Task: estimate the WC result for RuSr2O2S2 in I4/mmm (-0.75% equibiaxial strain in (110)).
Answer: density of electronic states g(E) within roughly 0.2 eV on either side of the Fermi level 0.512 states/eV per atom, spin polarisation near the Fermi level -31.38 % and highest spin magnetic moment among all atomic sites 1.162 μB

Task: estimate the PET-OMat-S (machine-learned potential) result for Zr2HfN3 in I4/mmm.
Answer: heat of formation -1.8 eV/atom

Q: What does PET-OMAD-S (machine-learned potential) give for PbC in R-3m?
A: The heat of formation is 1.0 eV/atom.

Task: estimate the BLYP result for Ta2LaCaO6 in Fm-3m (remark: doubtful: it includes the strain energy of another functional's geometry).
Answer: heat of formation -3.1 eV/atom

Task: estimate the DFT (PBEsol) result for zinc-blende Si0.5Ge0.5 in F-43m.
Answer: elastic tensor component C44 69.87 GPa, Poisson's ratio (Hill) 0.213, Vickers hardness (empirical model) 8.681 GPa, longitudinal wave velocity of the polycrystalline aggregate 6.328 km/s, v_t (polycrystal) 3.822 km/s and Θ_D (elastic) 454.2 K

Q: What does DFT (PBE) give for AuGdSb2 in P4/nmm?
A: The magnetic moment per atom is 1.8 μB per atom.

Q: What does DFT (PBEsol) give for TiSiN2O in Cc (remark: doubtful)?
A: The electron effective mass m* is 4.54 m_e.

Q: What does rSCAN give for tetragonal hafnium dioxide (biaxially strained by -3% in the (001) plane, cell otherwise fixed)?
A: The total energy per atom referenced to zero strain is 44.81 meV/atom and the half-trace of the in-plane stress tensor (compression negative) is -22.87 GPa.

Task: estimate the optB88-vdW result for AgScF4 in R-3m.
Answer: theoretical smallest direct gap 2.519 eV

Task: estimate the MACE-MPA-0 (machine-learned potential) result for SnSiO4 in F-43m.
Answer: mean atomic volume 23 Å³ per atom

Q: What does MACE-MPA-0 (machine-learned potential) give for ordered RuGe0.5Si0.5 in P21?
A: The heat of formation is -0.5 eV/atom.

Q: What does DFT (PBE) give for a 2D slab of WCu2S2Se2?
A: The hole conductivity effective mass (directional harmonic mean) is 0.520 m_e.